First-principles data

TaMo3Ru4Au4 [Imm2, orthorhombic] was studied in r2SCAN, where its mean interatomic distance between molybdenum and its 14 nearest neighbouring atoms equals 2.920 Å.